DFT results

wurtzite AlN [P6_3mc, #186], Mo_Al, charge state +3, free-carrier scattering neglected, defect concentration 1 × 10²⁰ cm⁻³, directionally averaged | HSE06 (partly with r2SCAN force constants) + T-matrix and Boltzmann transport (remark: the same calculation in r2SCAN missed its lab check on dopants that give free carriers; the defect's scattering is probably a little low; from a small supercell, whose images affect the defect strongly) | lattice thermal conductivity at 200 K: 172 W/(m K) | lattice thermal conductivity at 400 K: 95.5 W/(m K) | lattice thermal conductivity at 600 K: 70.4 W/(m K)